{"compound": "Ag2Zn3Al2", "space_group": "#12", "method": "DFT (r2SCAN)", "states at the Fermi level per eV per atom of its element (Ag 4d)": 0.061, "states at the Fermi level per eV per atom of its element (Zn 3d)": 0.007, "states at the Fermi level per eV per atom of its element (Al 3p)": 0.26}
{"compound": "NiPo", "space_group": "P63/mmc", "method": "DFT (r2SCAN)", "states at the Fermi level per eV per atom of its element (Ni 3d)": 0.61, "states at the Fermi level per eV per atom of its element (Po 6p)": 0.47}